| Compound | Space group | System | Theory | Remark | Result |
|---|---|---|---|---|---|
| MnFeNi4Ga2 | P4/mmm | +3% uniaxial strain along [001] | PBEsol | - | density of states within about 0.2 eV of the Fermi level 0.655 states/eV per atom; spin polarisation near the Fermi level -45.77 %; largest spin moment on one atom 3.167 μB; energy relative to the unstrained cell 2.511 meV/atom; uniaxial stress, positive in tension 2.909 GPa |
| BiCl6Cr | No. 5 | 120° spin spiral | HSE06 | - | net magnetic moment 0.00 μB/atom |
| N3TiVZr | No. 156 | ε_biax = -4.5% in the (11-20) plane | r2SCAN | - | volume 9.6 Å³/atom |
| S7Sn3TeTi | No. 6 | using the ZrSn3TeS7 cell parameters | r2SCAN+D3(BJ) | - | mean distance to the nearest neighbour 2.556 Å; mean distance from the Ti site to its 6 nearest neighbours 2.484 Å |
| Al3Cu7 | No. 8 | using the Ni3Cu7 cell parameters | LDA | - | density of states within about 0.2 eV of the Fermi level 0.284 states/eV per atom |
| Si5TaTi4 | No. 123 | using the Ti4TaAl5 cell parameters | r2SCAN | - | mean distance to the nearest neighbour 2.813 Å; mean distance from the Si site to its 12 nearest neighbours 2.839 Å |
| Cu7Pt5 | No. 65 | - | EAM (force field) | - | lowest optical phonon at the zone centre (negative if imaginary) 42.15 cm⁻¹ |
| IrNi6Pd5 | No. 25 | - | PBEsol | - | density 11.80 g/cm³; mean distance to the nearest neighbour 2.543 Å; lattice constant a 2.642 Å; lattice constant b 4.264 Å; lattice constant c 13.44 Å; mean distance from the Ir site to its 12 nearest neighbours 2.571 Å |
| Zn2MoO4 | C2/c | +2.4% uniaxial strain along [010] | r2SCAN | - | hole mass (harmonic mean over directions) 0.380 m_e; energy relative to the unstrained cell 1.360 meV/atom; uniaxial stress, positive in tension 1.673 GPa |
| As2BiY3 | No. 164 | P3m1 ordered phase, 17% dissimilar pairs | LDA | doubtful: a label or description may not fit the structure that was computed | density of states within about 0.4 eV of the Fermi level 0.178 states/eV per atom |
| CSe2 | No. 62 | - | rev-vdW-DF2 | - | mean electron effective mass 1.21 m_e |
| BaMg4Sr4 | No. 139 | - | SevenNet-l3i5 (machine-learned potential) | doubtful: it relaxed to a cell whose proportions differ from the given one's by over 8% | volume 39.5 Å³/atom |